Calculated properties

ωB97M-V/SMD//B3LYP-D4 predicts that the first transition state in the aqueous cleavage of the Si-Sb bond of Si(OH)3-SbH2 (a cluster model of antimony-doped silicon) by water (3 further explicit waters, in pure water, associative path; at this point: Si-O forms) has a Wiberg bond index of the Si–Sb bond to the leaving group of 0.91, a net atomic charge of the silicon centre from intrinsic atomic orbitals of 1.51 e, a leaving Sb atom charge (IAO) of 0.13 e and a Si-O Wiberg bond order (forming bond) of 0.22.